According to r2SCAN+rVV10, NpBrCl₄ [P-1, triclinic] has a nearest neighbours (Np–Cl) of 2.45 Å and a nearest neighbours (Np–Br) of 2.62 Å.
At the r2SCAN level, Hf3V8Mo [P3m1] shows an interband ε2 (0.5 eV) of 109, an interband ε2 (0.75 eV) of 66, an interband ε2 (1 eV) of 47, an interband ε2 (1.25 eV) of 41, an interband ε2 (1.5 eV) of 40 and an interband ε2 (2 eV) of 33.
According to r2SCAN, ordered Cd₀.₅Zn₀.₅O [P3m1, trigonal] has an electron density of states mass of 0.11 m_e, an effective density of conduction states at 300 K of 9.4e+17 per cm³, a distance to the next conduction band of 4.68 eV, a hole mass of 2.2 m_e, a hole density of states mass of 3.4 m_e and an effective density of valence states at 300 K of 1.5e+20 per cm³.
According to r2SCAN, Y₂MoCoSi₂C [Cm, monoclinic] has a colour CIELAB (L*) of 74, a colour CIELAB (a*) of 1, a colour CIELAB (b*) of 0.00 and a colour CIELAB (C*) of 1.